Computed values

Crystal; Symmetry; System; Method; Mean atomic volume [Å³ per atom]
Sn3Ge2; P4/mbm, no. 127; under uniaxial strain of +1% in the [110] direction; r2SCAN; 24.0